KLiSO4 [P31c] by evGW0 -> theoretical energy gap 9.5 eV
SrGa$_2$N$_2$ [No. 166] by HSE06 -> theoretical energy gap 1.8 eV